Simulation summary

## α-cristobalite SiO2(101) with 4.9 Q³ silanols/nm², C atom (in C8H23OSb2Si2; bonded to 3 H and Si; one of 6 alike) of the adsorbed product of the step O-Sb(OEt)2* + Sb(SiMe3)3 → O-Sb(OEt)(Sb(SiMe3)2)* + SiMe3(OEt) (earlier: Sb(OEt)3 binds at O-H and loses OEt as EtOH), coverage = 0.61/nm2
r²SCAN+rVV10 results
remark: the product may have lower forms
bond length C-H: 1.09 Å
bond length C-Si: 1.87 Å
height above the adsorbate-free surface's top heavy atom: 4.1 Å